Calculated properties

Within PBE, TaNbP2 (Imm2) (Imm2 order with 33% unlike pairs) is found to have a volume of 16 Å³/atom.
Al2O6SrZr (R32, no. 155) was studied in PBEsol, where its volume equals 10 Å³/atom.